Simulation summary

Within PET-OMAD-S (machine-learned potential), ordered Ge0.5Si0.5O2(100) surface [Pmn21] (7.0 Å thick layer) is found to have a surface formation energy of 2.42 J m⁻².